1. CsNb(PO$_{4}$)$_{2}$ (11-2) surface (C2/m), terminated by 2 O over O: r2SCAN out-of-plane displacement of outer oxygen atoms (positive away from the slab centre) -0.15 angstrom
2. MgCrO$_{4}$ (110) surface (Cmcm), terminated by O over Cr and 2 O: r2SCAN out-of-plane displacement of outer oxygen atoms (positive away from the slab centre) -0.10 angstrom
3. SrZrAs$_{2}$ (10-14) surface (R-3m), terminated by As over SrZr: r²SCAN+rVV10 out-of-plane displacement of outer arsenic atoms (positive away from the slab centre) 0.04 angstrom
4. tetragonal InTe (101) surface (I4/mcm), terminated by Te over 2 In: r²SCAN+rVV10 out-of-plane displacement of outer tellurium atoms (positive away from the slab centre) 0.35 angstrom